Within rVV10, a (010)-oriented FeB-type zirconium monosilicide surface (3.8 Å film) is found to have a DOS within ~0.2 eV of EF of 0.627 states/eV per atom.
Within PBEsol, a (0001) film of Fe3Sn (about 8 Å thick, with Ga for the outermost Sn) is found to have a DOS within ~0.2 eV of EF of 0.829 states/eV per atom, a spin polarisation in the vicinity of the Fermi level of -46.90 % and a largest atomic spin magnetic moment of 2.468 Bohr magnetons.
Within r2SCAN, a (11-20)-oriented WMo2C3 surface (P-6m2) (4.3 Å film) is found to have a DOS within ~0.2 eV of EF of 0.619 states/eV per atom.
Within PBE, a (010)-oriented Ir3Rh surface (C2/m) (8.1 Å film) is found to have a DOS within ~0.2 eV of EF of 1.308 states/eV per atom.
Within PBE, the (11-20) surface of Nb2WCN2 (P3m1) (8.8 Å film) is found to have a DOS within ~0.2 eV of EF of 0.522 states/eV per atom.
Within PBEsol, the (010) surface of TiCoNi2Al2 (Amm2) (8.1 Å film) is found to have a DOS within ~0.2 eV of EF of 0.772 states/eV per atom.
Within PBEsol, the (101) surface of YTi2S4I (P4/mmm) (12.4 Å film) is found to have a DOS within ~0.2 eV of EF of 0.468 states/eV per atom.
a (11-20)-oriented LuLa surface (P-6m2) (10.6 Å film) was studied in PBEsol, where its DOS within ~0.2 eV of EF equals 1.706 states/eV per atom.
a (100)-oriented MgSc2Ga2 surface (P4/mbm) (3.6 Å film) was studied in LDA, where its DOS within ~0.2 eV of EF equals 1.227 states/eV per atom.
The (10-10) surface of hcp La (P63/mmc) (15.9 Å film) was studied in r2SCAN (remark: doubtful: the k-mesh, or the interpolation on it, may be too coarse), where its DOS within ~0.2 eV of EF equals 1.630 states/eV per atom.
A (110) thin film of YNbPd (about 9 Å thick) was studied in PBEsol, where its DOS within ~0.2 eV of EF equals 1.074 states/eV per atom.
a (10-11)-oriented AlCu surface (R-3m) (7.2 Å film) was studied in r2SCAN (remark: doubtful), where its DOS within ~0.2 eV of EF equals 0.322 states/eV per atom.